diaboleite (H<sub>4</sub>Pb<sub>2</sub>CuO<sub>4</sub>Cl<sub>2</sub>), Br<sub>Cl</sub> (1-fold site), 1 in 4 / PBEsol+DMFT / largest lasting moment of a d shell in the paramagnet: 0.878 μB / largest instantaneous moment of a d shell: 0.945 μB
tetragonal Fe<sub>7</sub>Ir (I4/mmm) / PBEsol+DMFT / largest lasting moment of a d shell in the paramagnet: 2.212 μB / largest instantaneous moment of a d shell: 2.574 μB
WVS3Se (Imm2), Cl substituting for S (site 2 of 3), 1 in 12 / PBEsol+DMFT / largest lasting moment of a d shell in the paramagnet: 0.547 μB / largest instantaneous moment of a d shell: 1.875 μB
IrMoO5 (Amm2) / PBEsol+DMFT / largest lasting moment of a d shell in the paramagnet: 0.089 μB / largest instantaneous moment of a d shell: 1.582 μB
monoclinic InMnF<sub>3</sub> (C2/m), (100) face, 16.2 Å film / PBEsol+DMFT (remark: not the ground state) / largest lasting moment of a d shell in the paramagnet: 4.917 μB / largest instantaneous moment of a d shell: 4.925 μB
tetragonal CaCoF<sub>4</sub> (I4<sub>1</sub>/a), (001) face, 8.2 Å film / PBEsol+DMFT / largest lasting moment of a d shell in the paramagnet: 2.935 μB / largest instantaneous moment of a d shell: 2.947 μB
tetragonal PtNi<sub>2</sub> (I4<sub>1</sub>/amd), (001) face, 11.0 Å film / PBEsol+DMFT / largest lasting moment of a d shell in the paramagnet: 0.615 μB / largest instantaneous moment of a d shell: 1.066 μB / mass enhancement of the quasiparticles: 2.228
orthorhombic Ru<sub>3</sub>Co<sub>3</sub>Ge<sub>2</sub>Si<sub>4</sub> (Amm2), neutral Co<sub>Ge</sub>, 36-atom cell / PBEsol+DMFT / largest lasting moment of a d shell in the paramagnet: 0.936 μB / largest instantaneous moment of a d shell: 1.583 μB
Lu<sub>2</sub>Ni<sub>2</sub>In, slab cut parallel to the (100) plane, about 7 Å thick, with Y for the outermost Lu / PBEsol+DMFT / largest lasting moment of a d shell in the paramagnet: 0.046 μB / largest instantaneous moment of a d shell: 1.006 μB / mass enhancement of the quasiparticles: 1.098
rhombohedral FeCu<sub>2</sub>Al<sub>4</sub> (R-3m), (0001) face, 6.6 Å film / PBEsol+DMFT / largest lasting moment of a d shell in the paramagnet: 0.521 μB / largest instantaneous moment of a d shell: 1.686 μB / mass enhancement of the quasiparticles: 1.440
HfCrAl6 (P4/mmm), neutral Cr-on-Hf antisite, 32-atom cell / PBEsol+DMFT / largest lasting moment of a d shell in the paramagnet: 1.952 μB / largest instantaneous moment of a d shell: 2.675 μB
WC-type NbN, Mo<sub>Nb</sub>, 1 in 18 / PBEsol+DMFT / largest lasting moment of a d shell in the paramagnet: 0.067 μB / largest instantaneous moment of a d shell: 1.641 μB
orthorhombic Fe<sub>5</sub>Ga (Cmmm) / PBEsol+DMFT / largest lasting moment of a d shell in the paramagnet: 2.233 μB / largest instantaneous moment of a d shell: 2.567 μB
L21 Co<sub>2</sub>FeAl, Ag<sub>Co</sub>, 25% Ag / PBEsol+DMFT / largest lasting moment of a d shell in the paramagnet: 2.520 μB / largest instantaneous moment of a d shell: 2.728 μB
triclinic K<sub>2</sub>MnHgCl<sub>6</sub> (P-1), I<sub>Cl</sub> (site 2 of 3), 1 in 18 / PBEsol+DMFT (remark: not the ground state) / largest lasting moment of a d shell in the paramagnet: 4.842 μB / largest instantaneous moment of a d shell: 4.858 μB
Mg4Co (I4/m), neutral Co vacancy, 60-atom cell / PBEsol+DMFT / largest lasting moment of a d shell in the paramagnet: 0.332 μB / largest instantaneous moment of a d shell: 1.307 μB
orthorhombic NbPtAu (Cmcm), (001) face, 11.6 Å film / PBEsol+DMFT / largest lasting moment of a d shell in the paramagnet: 0.268 μB / largest instantaneous moment of a d shell: 1.796 μB / mass enhancement of the quasiparticles: 1.108
monoclinic CuMnBiSe<sub>3</sub> (P2<sub>1</sub>/m) / PBEsol+DMFT (remark: not the ground state) / largest lasting moment of a d shell in the paramagnet: 4.779 μB / largest instantaneous moment of a d shell: 4.803 μB
CsCrSe2 (R-3m) / PBEsol+DMFT / largest lasting moment of a d shell in the paramagnet: 3.286 μB / largest instantaneous moment of a d shell: 3.477 μB
orthorhombic Co<sub>5</sub>Si<sub>3</sub> (Cmmm) / PBEsol+DMFT / largest lasting moment of a d shell in the paramagnet: 0.296 μB / largest instantaneous moment of a d shell: 1.405 μB / mass enhancement of the quasiparticles: 1.480
tetragonal BaMn<sub>2</sub>PAs (I4mm), Te<sub>As</sub>, 1 in 5 / PBEsol+DMFT / largest lasting moment of a d shell in the paramagnet: 3.757 μB / largest instantaneous moment of a d shell: 3.877 μB
CsCl-type CoSi (Pm-3m), Zn substituting for Si, 1 in 16 / PBEsol+DMFT / largest lasting moment of a d shell in the paramagnet: 0.273 μB / largest instantaneous moment of a d shell: 1.321 μB
lithium niobite (LiNbO<sub>2</sub>), Mn<sub>Li</sub>, 25% Mn / PBEsol+DMFT / largest lasting moment of a d shell in the paramagnet: 4.459 μB / largest instantaneous moment of a d shell: 4.521 μB
cubic ZrNiCuZn (F-43m) / PBEsol+DMFT / largest lasting moment of a d shell in the paramagnet: 0.108 μB / largest instantaneous moment of a d shell: 0.998 μB
triclinic Cu<sub>3</sub>Nb<sub>2</sub>O<sub>8</sub> (P-1) / PBEsol+DMFT (remark: not the ground state) / largest lasting moment of a d shell in the paramagnet: 0.907 μB / largest instantaneous moment of a d shell: 0.970 μB
hexagonal Co<sub>11</sub>Cu<sub>3</sub> (P-6m2) / PBEsol+DMFT / largest lasting moment of a d shell in the paramagnet: 0.909 μB / largest instantaneous moment of a d shell: 1.605 μB
trigonal Ag<sub>2</sub>Ti<sub>2</sub>HfS<sub>6</sub> (P-31m), Mg<sub>Ti</sub>, 25% Mg / PBEsol+DMFT / largest lasting moment of a d shell in the paramagnet: 0.465 μB / largest instantaneous moment of a d shell: 1.535 μB
Mg2ZnNiO4 (Pm) / PBEsol+DMFT / largest lasting moment of a d shell in the paramagnet: 1.904 μB / largest instantaneous moment of a d shell: 1.930 μB
MnFe7 (I4/mmm), (100) surface, 3.9 Å film / PBEsol+DMFT / largest lasting moment of a d shell in the paramagnet: 3.114 μB / largest instantaneous moment of a d shell: 3.395 μB
cubic MnRu<sub>2</sub>As (Fm-3m), (110) face, 8.4 Å film / PBEsol+DMFT / largest lasting moment of a d shell in the paramagnet: 3.893 μB / largest instantaneous moment of a d shell: 3.997 μB
monoclinic ordered MnP<sub>0.25</sub>Sb<sub>0.625</sub>As<sub>0.125</sub> (Cm) / PBEsol+DMFT / largest lasting moment of a d shell in the paramagnet: 2.358 μB / largest instantaneous moment of a d shell: 2.825 μB
tetragonal Mn<sub>3</sub>Al<sub>4</sub> (I4/mmm), neutral v<sub>Mn</sub> (8-fold site), 35-atom cell / PBEsol+DMFT / largest lasting moment of a d shell in the paramagnet: 1.070 μB / largest instantaneous moment of a d shell: 2.112 μB